Simulation summary

[rVV10] C₂H₄Sb₄ (Cc), at a pressure of 3 GPa (remark: without LO-TO splitting): ω_max(Γ) = 2938 cm-1
[rev-vdW-DF2] Bi1 N1 Sc3 (Pm-3m): lowest zone-center optical phonon frequency (negative if imaginary) = 131.4 cm-1
[DFT (PBEsol)] Ca1 Ga1 Ni2 (P6₃/mmc): heat of formation = -0.38 eV atom⁻¹
[HSE06+D3] C5H8O3S2 (P21/c), at 1 GPa: calculated Eg = 4.07 eV
[DFT (PBEsol)] Ag2 Cl6 K1 P1 (R3): hole effective mass mh* harmonically averaged over directions = 2.174 m0
[r2SCAN+D3(BJ)-ATM] In2 Rh1 (Fm-3m): volume per atom = 20.9 Å³ per atom
[SevenNet-l3i5 (machine-learned potential)] Mn5 Pt1 (P-62m): volume per atom = 11.9 Å³ per atom
[MACE-MPA-0 (machine-learned potential)] Cd5HgS5Te (P3m1): volume per atom = 28.1 Å³ per atom